Computed values

Calculations on an M-phase (P21/c) ZrO2 (111) film with 5 layers of metal ions and vacuum on both sides (surface loading of 1 HF for every 49 Å² of each face) with one-shot HSE06 on r²SCAN+rVV10 orbitals and geometries (remark: not checked against measurements; sensitive to the arrangement of H; the k-mesh can miss a band edge) yield an ionisation energy (mean of both faces) of 8.33 eV, an electron affinity (mean of both faces) of 2.86 eV and a calculated band gap (counting any surface states) of 5.5 eV.

Calculations on a t-HfO2 (110) slab in vacuum (P42/nmc, 6 cation layers) (planes indexed using lattice constants 3.6, 3.6, 5.2 Å, after adsorption of 1 H2O on each face of the 26 Å² cell) with r²SCAN+rVV10 (remark: the same calculation in HSE06 missed its lab check; it may have no barrier to the lower form; sensitive to the arrangement of H; only metastable; the k-mesh can miss a band edge) yield an ionisation energy (from the bulk band edge, face with the higher vacuum level) of 7.33 eV and an ionisation energy (from the bulk band edge, face with the lower vacuum level) of 7.30 eV.

Calculations on an M-phase (P21/c) Hf0.5Zr0.5O2 (001) film with 6 layers of metal ions and vacuum on both sides (hafnium planes alternating with zirconium planes, each surface carrying 2 NH in place of 2 O per 27 Å² cell) with HSE06 on r²SCAN+rVV10 geometries (remark: not checked against measurements; sensitive to the arrangement of H; the k-mesh can miss a band edge) yield an ionisation energy (face with the higher vacuum level) of 6.48 eV, an ionisation energy (face with the lower vacuum level) of 6.04 eV, an electron affinity (face with the higher vacuum level) of 2.08 eV, an electron affinity (face with the lower vacuum level) of 1.64 eV and a calculated band gap (counting any surface states) of 4.4 eV.

With one-shot HSE06 on r²SCAN+rVV10 orbitals and geometries, we obtain for a free-standing (100) film of 7 cation layers cut from rock salt (Fm-3m) MgO (3×3 cell, bare) (remark: not checked against measurements; the k-mesh can miss a band edge) an ionisation energy (mean of both faces) of 6.25 eV, an electron affinity (mean of both faces) of 1.16 eV and a calculated band gap (counting any surface states) of 5.1 eV.